Task: estimate the r2SCAN+SOC result for the (110) surface of Ta5Ru (space group P4/mmm) (4.5 Å film).
Answer: work function Φ 4.53 eV